Computed values

ωB97X-D3(BJ) gives the gas-phase WF6···AlI3 adduct formed prior to ligand exchange to WF5I and AlFI2 (total electron spin 0) a molar entropy at 298 K and 1 bar referenced to the isolated reactants of -145.7 J/(mol K) and a net Hirshfeld charge on the first reactant moiety of 0.25 e.
ωB97X-D3(BJ) gives the product complex of the gas-phase ligand exchange TaF5 + AlI3 → TaF4I + AlFI2 (singlet) a molar entropy at 298 K and 1 bar referenced to the isolated reactants of -176.2 J/(mol K), a d(F–Al) of the additional bond between the reactants of 1.81 Å, a Mayer bond index of the additional F–Al bond joining the two reactants of 0.62 and a net Hirshfeld charge on the first reactant moiety of -0.10 e.
ωB97X-D3(BJ) gives the gas-phase complex formed between HfCl4 and cyclic OSiH2OSiH2OSiH2OSiH2 before they react to yield Hf(OSiH2OSiH2OSiH2OSiH2Cl)Cl3 (singlet; second reactant: a molecular model of a siloxane ring of four Si; surface modeled: silica) a molar entropy at 298 K and 1 bar referenced to the isolated reactants of -179.0 J/(mol K) and a net Hirshfeld charge on the first reactant moiety of -0.07 e.
ωB97X-D3(BJ) gives an intermediate of the gas-phase addition RuOF4 + BH3 → RuH(BH2O)F4 (singlet, with both the old and the new bonds) (remark: spin-contaminated) a molar entropy at 298 K and 1 bar referenced to the isolated reactants of -138.1 J/(mol K), a d(Ru–B) of the additional bond between the reactants of 2.49 Å, a Mayer bond index of the additional Ru–B bond joining the two reactants of 0.19, a net Hirshfeld charge on the first reactant moiety of -0.13 e and a magnitude of the net spin population on the first reactant's atoms of 0.01.
ωB97X-D3(BJ) gives the reactant complex of the gas-phase protolysis Ru(EtCp)2 + HCOOH → Ru(EtCp)(HCOO) + EtCpH (singlet; EtCpH: 1-ethylcyclopentadiene) a molar entropy at 298 K and 1 bar referenced to the isolated reactants of -151.0 J/(mol K) and a net Hirshfeld charge on the first reactant moiety of 0.05 e.
ωB97X-D3(BJ) predicts that an intermediate in the gas-phase formation of RuH(CH2CHCH2)2(SiHCl2) from Ru(CH2CHCH2)2 and SiH2Cl2 via oxidative addition (total spin 0, having both the existing and the new bonds) has a molar entropy at 298 K and 1 bar referenced to the isolated reactants of -184.3 J/(mol K) and a net Hirshfeld charge on the first reactant moiety of 0.26 e.
ωB97X-D3(BJ) gives the reactant complex of the gas-phase protolysis InCl3 + N2H4 → In(NH2NH)Cl2 + HCl (singlet) a molar entropy at 298 K and 1 bar referenced to the isolated reactants of -143.4 J/(mol K) and a net Hirshfeld charge on the first reactant moiety of -0.27 e.
ωB97X-D3(BJ) predicts that an intermediate complex in the ligand exchange MoF6 + TiCl4 → MoClF5 + TiCl3F in the gas phase (total spin 0, having both the existing and the new bonds) has a molar entropy at 298 K and 1 bar referenced to the isolated reactants of -146.5 J/(mol K) and a net Hirshfeld charge on the first reactant moiety of -0.02 e.
ωB97X-D3(BJ) gives the entrance complex for the Zn(C2H4)(C2H5) + HCl abstraction channel of the gas-phase Cl + Zn(C2H5)2 reaction (in the doublet electronic state) a molar entropy at 298 K and 1 bar referenced to the isolated reactants of -101.4 J/(mol K), a d(Zn–Cl) of the additional bond between the reactants of 2.14 Å, a Mayer bond index of the additional Zn–Cl bond joining the two reactants of 0.98, a net Hirshfeld charge on the first reactant moiety of 0.35 e and a fragment spin population of reactant 1 of 0.97.
ωB97X-D3(BJ) predicts that an intermediate of the gas-phase ligand exchange CoCp2 + AlH3 → CoHCp + AlH2Cp (doublet, with both the old and the new bonds) has a molar entropy at 298 K and 1 bar referenced to the isolated reactants of -145.9 J/(mol K), a d(Co–Al) of the additional bond between the reactants of 2.57 Å, a Mayer bond index of the additional Co–Al bond joining the two reactants of 0.32, a net Hirshfeld charge on the first reactant moiety of 0.14 e and a fragment spin population of reactant 1 of 1.01.
ωB97X-D3(BJ) predicts that the product complex of the gas-phase protolysis Mo(CH2CHCH2)Cp(CO)2 + HCOOH → Mo(CH2CHCH2)(HCOO)(CO)2 + CpH (total electron spin 0) has a molar entropy at 298 K and 1 bar referenced to the isolated reactants of -179.3 J/(mol K) and a net Hirshfeld charge on the first reactant moiety of 0.35 e.
ωB97X-D3(BJ) gives the gas-phase NbI5···AlCl3 adduct formed prior to ligand exchange to NbClI4 and AlCl2I (total electron spin 0) a molar entropy at 298 K and 1 bar referenced to the isolated reactants of -161.9 J/(mol K) and a net Hirshfeld charge on the first reactant moiety of 0.39 e.
ωB97X-D3(BJ) predicts that the product complex of the gas-phase reaction Ti(N(CH3)2)4 + Si(OH)(NH2)3 → Ti(OSi(NH2)3)(N(CH3)2)3 + HN(CH3)2 (singlet; second reactant: a molecular model of a silanol on nitride; surface modeled: silicon nitride) has a molar entropy at 298 K and 1 bar referenced to the isolated reactants of -212.5 J/(mol K) and a net Hirshfeld charge on the first reactant moiety of 0.15 e.
ωB97X-D3(BJ) gives the reactant complex of the gas-phase reaction Mo(MeCp)(CO)(NO) + Si(NH2)4 → MoH(NHSi(NH2)3)(MeCp)(CO)(NO) (singlet; second reactant: a molecular model of an amino group; surface modeled: silicon nitride) a molar entropy at 298 K and 1 bar referenced to the isolated reactants of -184.5 J/(mol K) and a net Hirshfeld charge on the first reactant moiety of -0.17 e.
ωB97X-D3(BJ) predicts that the reactant complex of the gas-phase abstraction WF6 + SiH3 → WF5 + SiH3F (doublet) has a molar entropy at 298 K and 1 bar referenced to the isolated reactants of -72.2 J/(mol K), a net Hirshfeld charge on the first reactant moiety of 0.02 e and a fragment spin population of reactant 1 of 0.01.
ωB97X-D3(BJ) gives the reactant complex of the gas-phase abstraction Ir(MeCp)(cod) + OH → Ir(cyclo[CH2CH2CHCHCH2CHCHCH])(MeCp) + H2O (doublet; cod: 1,5-cyclooctadiene) a molar entropy at 298 K and 1 bar referenced to the isolated reactants of -138.5 J/(mol K), a d(Ir–O) of the additional bond between the reactants of 2.11 Å, a Mayer bond index of the additional Ir–O bond joining the two reactants of 0.72, a net Hirshfeld charge on the first reactant moiety of 0.29 e and a fragment spin population of reactant 1 of 0.85.
ωB97X-D3(BJ) predicts that an intermediate complex in the ligand exchange AlCl3 + Al(CH3)3 → Al(CH3)Cl2 + Al(CH3)2Cl in the gas phase (total spin 0, having both the existing and the new bonds) has a molar entropy at 298 K and 1 bar referenced to the isolated reactants of -174.5 J/(mol K), a d(Al–Al) of the additional bond between the reactants of 2.77 Å, a Mayer bond index of the additional Al–Al bond between the reactant fragments of 0.14 and a net Hirshfeld charge on the first reactant moiety of -0.11 e.
ωB97X-D3(BJ) predicts that the product complex in the Ga(SiH3)F2 + SiH3F silylation channel of the gas-phase GaF3 + Si2H6 reaction (total electron spin 0) has a molar entropy at 298 K and 1 bar referenced to the isolated reactants of -124.9 J/(mol K) and a net Hirshfeld charge on the first reactant moiety of -0.28 e.
ωB97X-D3(BJ) gives the gas-phase CrO2Cl2 + AlH3 ligand-exchange product complex before dissociation into CrH(O)2Cl and AlH2Cl (total electron spin 0) a molar entropy at 298 K and 1 bar referenced to the isolated reactants of -134.5 J/(mol K), a d(Cr–Al) of the additional bond between the reactants of 2.81 Å, a Mayer bond index of the additional Cr–Al bond joining the two reactants of 0.27, a d(Cr–H) of the additional bond between the reactants of 1.65 Å, a Mayer bond index of the additional Cr–H bond joining the two reactants of 0.54 and a d(Cl–Al) of the additional bond between the reactants of 2.19 Å.
ωB97X-D3(BJ) gives the reactant complex of the gas-phase ligand exchange YCl3 + Si2H6 → YHCl2 + SiH3SiH2Cl (singlet) a molar entropy at 298 K and 1 bar referenced to the isolated reactants of -146.3 J/(mol K), a d(Y–Si) of the additional bond between the reactants of 3.05 Å, a Mayer bond index of the additional Y–Si bond joining the two reactants of 0.22, a d(Y–H) of the additional bond between the reactants of 2.42 Å, a Mayer bond index of the additional Y–H bond joining the two reactants of 0.13 and a net Hirshfeld charge on the first reactant moiety of -0.20 e.
ωB97X-D3(BJ) predicts that the reactant complex of the gas-phase abstraction MoH2Cp2 + OH → MoHCp2 + H2O (doublet) has a molar entropy at 298 K and 1 bar referenced to the isolated reactants of -116.1 J/(mol K), a d(Mo–O) of the additional bond between the reactants of 2.01 Å, a Mayer bond index of the additional Mo–O bond joining the two reactants of 0.96, a net Hirshfeld charge on the first reactant moiety of 0.29 e and a fragment spin population of reactant 1 of 0.99.
ωB97X-D3(BJ) gives an intermediate of the gas-phase oxidative addition Rh(acac) + SiH2Cl2 → Rh(SiH2Cl)(acac)Cl (triplet, with both the old and the new bonds, off the path; acac: acetylacetonate) (remark: a ground state's spin is unsure) a molar entropy at 298 K and 1 bar referenced to the isolated reactants of -164.2 J/(mol K).
ωB97X-D3(BJ) predicts that the reactant complex (RC) for the abstraction PtCl2(CO)2(g) + CH3(g) → PtCl(CO)2(g) + CH3Cl(g) (in the doublet electronic state) has a molar entropy at 298 K and 1 bar referenced to the isolated reactants of -125.5 J/(mol K), a d(Pt–C) of the additional bond between the reactants of 2.06 Å, a Mayer bond index of the additional Pt–C bond joining the two reactants of 0.88, a net Hirshfeld charge on the first reactant moiety of 0.08 e and a fragment spin population of reactant 1 of 0.98.
ωB97X-D3(BJ) predicts that the product complex of the gas-phase ligand exchange Pt(acac)2 + Zn(C2H5)2 → Pt(C2H5)(acac) + Zn(C2H5)(acac) (singlet; acac: acetylacetonate) has a molar entropy at 298 K and 1 bar referenced to the isolated reactants of -182.9 J/(mol K), a d(O–Zn) of the additional bond between the reactants of 2.17 Å, a Mayer bond index of the additional O–Zn bond joining the two reactants of 0.21 and a net Hirshfeld charge on the first reactant moiety of 0.02 e.
ωB97X-D3(BJ) gives the reactant complex of the gas-phase ligand exchange Ru(Me-amd)2(CO)2 + BH3 → RuH(Me-amd)(CO)2 + BH2N(C(CH3)(NCH3))(CH3) (singlet; Me-amd: N,N'-dimethylacetamidinate) a molar entropy at 298 K and 1 bar referenced to the isolated reactants of -182.6 J/(mol K) and a net Hirshfeld charge on the first reactant moiety of 0.43 e.
ωB97X-D3(BJ) gives the reactant complex of the gas-phase insertion SiHCl3 + SiH2 → SiH2ClSiHCl2 (singlet) a molar entropy at 298 K and 1 bar referenced to the isolated reactants of -131.0 J/(mol K) and a net Hirshfeld charge on the first reactant moiety of 0.18 e.
ωB97X-D3(BJ) gives the exit-channel complex of the protolysis GaF3(g) + HI(g) → GaF2I(g) + HF(g) (total electron spin 0) a molar entropy at 298 K and 1 bar referenced to the isolated reactants of -114.2 J/(mol K) and a net Hirshfeld charge on the first reactant moiety of -0.15 e.
ωB97X-D3(BJ) predicts that the product adduct of Si(OCH3)2(CH2CH2CH3)(OSiH2OSiH2OH) and CH3OH resulting from the gas-phase reaction between Si(OCH3)3(CH2CH2CH3) and HOSiH2OSiH2OH (singlet; path: proton relay through the neighboring OH; second reactant: a molecular model of a pair of neighbouring silanols; surface modeled: silica) has a molar entropy at 298 K and 1 bar referenced to the isolated reactants of -197.5 J/(mol K) and a net Hirshfeld charge on the first reactant moiety of 0.17 e.
ωB97X-D3(BJ) gives the encounter complex of PtCl2(CO) and CH3OH en route to the oxidative-addition product PtH(CH3O)Cl2(CO) in the gas phase (total electron spin 0) a molar entropy at 298 K and 1 bar referenced to the isolated reactants of -161.8 J/(mol K) and a net Hirshfeld charge on the first reactant moiety of -0.21 e.
ωB97X-D3(BJ) gives the reactant complex of the gas-phase reaction Ru(C2H5)Cp(CO) + SiH3NHSiH3 → RuH(N(SiH3)2)(C2H5)Cp(CO) (singlet; second reactant: a molecular model of an imide bridge; surface modeled: silicon nitride) a molar entropy at 298 K and 1 bar referenced to the isolated reactants of -196.8 J/(mol K) and a net Hirshfeld charge on the first reactant moiety of -0.09 e.
ωB97X-D3(BJ) predicts that the product complex (PC) for the abstraction PtF6(g) + H(g) → PtF5(g) + HF(g) (in the doublet electronic state) has a molar entropy at 298 K and 1 bar referenced to the isolated reactants of -69.5 J/(mol K), a net Hirshfeld charge on the first reactant moiety of -0.27 e and a fragment spin population of reactant 1 of 1.00.
ωB97X-D3(BJ) gives the product complex of the gas-phase protolysis Rh(EtCp)(CO)2 + HI → RhI(CO)2 + EtCpH (singlet; EtCpH: 1-ethylcyclopentadiene) a molar entropy at 298 K and 1 bar referenced to the isolated reactants of -142.9 J/(mol K) and a net Hirshfeld charge on the first reactant moiety of 0.24 e.